Calculated properties

With r²SCAN, we obtain for TiCuSn4 (space group P4/mcc) a states at Fermi level with spin-orbit coupling of 0.44 per eV per atom. Calculations on Sc2Pt5Si3 (space group Cmc21) with r²SCAN yield a states at Fermi level with spin-orbit coupling of 0.37 per eV per atom and a cohesive energy with spin-orbit coupling of 5.80 eV/atom. With r²SCAN, we obtain for Nb4WMo3 (space group P4/mmm) a states at Fermi level with spin-orbit coupling of 0.56 per eV per atom. With r2SCAN+rVV10, we obtain for Y6SbAs2Se3 (space group C2/m) a states at Fermi level with spin-orbit coupling of 0.34 per eV per atom. With r²SCAN, we obtain for Ir5Zn2GeB2 (space group P4/mbm) a states at Fermi level with spin-orbit coupling of 0.12 per eV per atom. With r²SCAN, we obtain for BiSc2O2 (space group I4/mmm) a states at Fermi level with spin-orbit coupling of 0.12 per eV per atom. With r²SCAN, we obtain for HfNb3 (space group Cmcm) a states at Fermi level with spin-orbit coupling of 1.21 per eV per atom and a cohesive energy with spin-orbit coupling of 6.22 eV/atom. With r²SCAN, we obtain for Sc5Hf5Sn6 (space group Amm2) a states at Fermi level with spin-orbit coupling of 0.49 per eV per atom. With r²SCAN, we obtain for Sr5Al2Sn7 (space group C2/m) a states at Fermi level with spin-orbit coupling of 0.32 per eV per atom. Calculations on Fe2Ni8Sn (space group C2/m) with r²SCAN yield a states at Fermi level with spin-orbit coupling of 0.72 per eV per atom. With r²SCAN, we obtain for Hf3Si (space group Pm-3n) a states at Fermi level with spin-orbit coupling of 1.10 per eV per atom and a cohesive energy with spin-orbit coupling of 5.92 eV/atom. Calculations on ScSnTe (space group P4/nmm) with r2SCAN+rVV10 yield a states at Fermi level with spin-orbit coupling of 0.47 per eV per atom.